DFT results

Compound & Space group & Theory & Volume [Å³/atom] \\
\hline
Sn4SbTe5 & I4/m & r²SCAN+rVV10 & 31.4 \\